First-principles data

We ran r2SCAN meta-GGA on rhombohedral Sr2PdPtO6 [R-3] and found that its average on-site harmonic force constant for strontium is 129 N/m, its average on-site harmonic force constant for palladium is 400 N/m, its average on-site harmonic force constant for platinum is 499 N/m and its average on-site harmonic force constant for oxygen is 167 N/m.
We ran r²SCAN+rVV10 on GaSe2 [P1] and found that its average on-site harmonic force constant for gallium is 152 N/m and its average on-site harmonic force constant for selenium is 123 N/m.
When orthorhombic YAgO3 [Pbcm] is calculated with r2SCAN meta-GGA, the average on-site harmonic force constant for silver is 429 N/m, the average on-site harmonic force constant for yttrium is 162 N/m and the average on-site harmonic force constant for oxygen is 188 N/m.
We ran r²SCAN+U on BaCo2(AsO4)2 [R-3] and found that its average on-site harmonic force constant for barium is 57 N/m, its average on-site harmonic force constant for cobalt is 186 N/m, its average on-site harmonic force constant for arsenic is 764 N/m and its average on-site harmonic force constant for oxygen is 248 N/m.
We ran r²SCAN+rVV10 on SiSeS [Ima2] and found that its average on-site harmonic force constant for silicon is 289 N/m, its average on-site harmonic force constant for selenium is 155 N/m and its average on-site harmonic force constant for sulfur is 177 N/m.
When β-MnS [F-43m] is calculated with r2SCAN meta-GGA, the average on-site harmonic force constant for manganese is 112 N/m and the average on-site harmonic force constant for sulfur is 131 N/m.
We ran r2SCAN meta-GGA on hexagonal ScBe5 [P6/mmm] and found that its average on-site harmonic force constant for scandium is 164 N/m and its average on-site harmonic force constant for beryllium is 135 N/m.
We ran r2SCAN meta-GGA on trigonal SrTaAsO6 [P312] and found that its average on-site harmonic force constant for strontium is 97 N/m, its average on-site harmonic force constant for tantalum is 532 N/m, its average on-site harmonic force constant for arsenic is 536 N/m and its average on-site harmonic force constant for oxygen is 244 N/m.
When monoclinic TmCuW2O8 [P2/c] is calculated with r2SCAN meta-GGA, the average on-site harmonic force constant for thulium is 211 N/m, the average on-site harmonic force constant for copper is 59 N/m, the average on-site harmonic force constant for tungsten is 743 N/m and the average on-site harmonic force constant for oxygen is 248 N/m.
We ran r2SCAN meta-GGA on AgFeCr4Se8 [F-43m] and found that its average on-site harmonic force constant for silver is 80 N/m, its average on-site harmonic force constant for iron is 124 N/m, its average on-site harmonic force constant for chromium is 153 N/m and its average on-site harmonic force constant for selenium is 129 N/m.
We ran r2SCAN meta-GGA on monoclinic FeZr2S4 [Cm] and found that its average on-site harmonic force constant for iron is 151 N/m, its average on-site harmonic force constant for zirconium is 165 N/m and its average on-site harmonic force constant for sulfur is 149 N/m.
When orthorhombic Co7O2(AsO6)(AsO4) [Imma] is calculated with r²SCAN+U, the average on-site harmonic force constant for cobalt is 181 N/m, the average on-site harmonic force constant for arsenic is 632 N/m and the average on-site harmonic force constant for oxygen is 228 N/m.